DFT results

When GaCoCr$_4$Si$_2$ [I4/mcm, no. 140] is calculated with DFT-r2SCAN, the magnetic moment is 0.00 μ_B/atom.